DFT results

According to PBEsol+DMFT, MnSn2TaO8 in Immm, orthorhombic has a largest persistent d-electron local moment in the paramagnet of 3.892 μ_B and a max. instantaneous d moment of 3.967 μ_B.
According to PBEsol+DMFT, Fe3Ir in P4/mmm, tetragonal has a largest persistent d-electron local moment in the paramagnet of 2.291 μ_B and a max. instantaneous d moment of 2.609 μ_B.
According to PBEsol+DMFT, Co2Cu2GaSb in P-6m2 has a largest persistent d-electron local moment in the paramagnet of 0.247 μ_B, a max. instantaneous d moment of 1.352 μ_B and a mass enhancement factor of 1.427.
At the PBEsol+DMFT level, Ba2LuRuO6 in Fm-3m (started as P-1) (remark: not the ground state) shows a largest persistent d-electron local moment in the paramagnet of 2.346 μ_B and a max. instantaneous d moment of 2.664 μ_B.